Calculated properties

[DFT-PBEsol] rutile-structured TiO2 with Ti-site Sn substitution (1 in 8 f.u.), (110) film with in-plane lattice parameters fixed to those of IrO2, P1 symmetry, ideal rutile axes ordered a ≤ b (remark: not checked against measurements): unit cell parameter a = 4.509 angstrom, unit cell parameter b = 4.509 angstrom, c-axis lattice constant = 3.154 angstrom, volume per formula unit = 32.07 Å³, maximum deviation of the cell angles from 90° = 0.7 deg
[rev-vdW-DF2] CO on CsCl-type RuSi(110) with mixed Ru/Si termination, supercell area of 0.97 nm²: work function at an adsorbate density of 8.2 nm⁻² = 5.71 eV, q_Bader per adsorbate (average, 8.2 nm⁻²) = -0.19 e, work function at an adsorbate density of 9.3 nm⁻² = 5.62 eV, q_Bader per adsorbate (average, 9.3 nm⁻²) = -0.22 e, work function at an adsorbate density of 10.3 nm⁻² = 5.59 eV, q_Bader per adsorbate (average, 10.3 nm⁻²) = -0.25 e